{"formula": "monoclinic Pt10NiPd", "sg": "C2/m, no. 12", "xc": "r2SCAN meta-GGA", "magnetization M [μB/atom]": 0.17}
{"formula": "orthorhombic URe2", "sg": "Cmcm, no. 63", "case": "+3% biaxial strain in the (001) plane, other dimensions held", "xc": "r2SCAN meta-GGA", "⟨d_NN⟩ [Å]": 2.636, "d_min(U–first shell) [Å]": 2.654, "distance from U to its farthest first-shell neighbor [Å]": 2.654}